Computed values

Y₂MoO₆(100) [C2/c] on a Ga₂AsP(001) [P4̄m2] [zincblende (100)] substrate
functional: r2SCAN+rVV10
interface separation energy: 0.690 J m⁻²
shortest interatomic distance across the interface: 1.97 angstrom
interface dipole (ID): -0.654 eV

AlF₃(0001) [R3̄c] on a TeO₃(0001) [R3̄c] substrate, fit 3
functional: r2SCAN+rVV10
interface separation energy: 2.93 J m⁻²
shortest interatomic distance across the interface: 1.78 angstrom
interface dipole (ID): 1.22 eV

CaCl₂(010) [Pnnm] on a Cu₂ZnGeSe₄(101) [I4̄2m] substrate
functional: r2SCAN+rVV10
interface separation energy: 0.511 J m⁻²
shortest interatomic distance across the interface: 2.28 angstrom
interface dipole (ID): 0.0250 eV

GeO₂(100) [P4₂/mnm] on an AlTaO₄(001) [Pbcn] substrate
functional: r2SCAN+rVV10
interface separation energy: 2.55 J m⁻²
shortest interatomic distance across the interface: 1.86 angstrom
interface dipole (ID): 1.18 eV

Fd-3m Si(110) on Pnnm FeP2(101), fit 2
functional: r2SCAN+rVV10
interface separation energy: 2.52 J m⁻²
shortest interatomic distance across the interface: 2.24 angstrom
interface dipole (ID): 0.0607 eV

Fm-3m Cu(111) on Cmcm YBO3(100)
functional: r2SCAN+rVV10
remark: this method failed a lab check: work of separation
interface separation energy: 1.18 J m⁻²

Fd-3m MgSc2S4(110) on Fd-3m Si(110)
functional: r2SCAN+rVV10
interface separation energy: 1.26 J m⁻²
shortest interatomic distance across the interface: 2.12 angstrom
interface dipole (ID): -0.548 eV

Pd(100) [Fm3̄m] on a TaN(101̄0) [P6̄m2] substrate
functional: r2SCAN+rVV10
interface separation energy: 2.61 J m⁻²
shortest interatomic distance across the interface: 2.04 angstrom
Φ(Pd) − Φ(TaN): -0.249 eV

MgCl₂(0001) [P3̄m1] on a BN(110) [F4̄3m] substrate
functional: r2SCAN+rVV10
interface separation energy: 0.233 J m⁻²
shortest interatomic distance across the interface: 3.31 angstrom
interface dipole (ID): -0.00665 eV

Mo(110) on an anti-anatase-type Mo₂N(101) substrate
functional: r2SCAN+rVV10
work of interfacial separation per unit area: 4.67 J m⁻²
W_adh (upper limit 2 × metal surface energy): 4.67 J m⁻²
contact angle θ: 67.3 degrees
separation between the metal and substrate slabs: 1.44 angstrom

stack of two AlO(OH) monolayers
functional: r2SCAN+rVV10
separation work: 0.936 J m⁻²
interlayer shear stiffness: 151 GPa/nm
interlayer gap between outermost atomic planes: 0.522 angstrom

AlGaN₂(100) [Pmc2₁] [wurtzite (11-20)] on a Si₂N₂O(110) [Cmc2₁] substrate, fit 2
functional: r2SCAN+rVV10
interface separation energy: 3.59 J m⁻²
shortest interatomic distance across the interface: 1.73 angstrom
interface dipole (ID): -0.332 eV